amorphous TiSi with one added B atom, seeded in the largest open-volume sites and relaxed, site-averaged / r2SCAN meta-GGA (remark: this method missed its lab check; a learned potential made the glass; the glass settled further at some sites; single hops understate the barrier to diffusion) / min E_m (single hop) 0.81 eV / solution energy at the easiest hop's saddle against bulk B 0.84 eV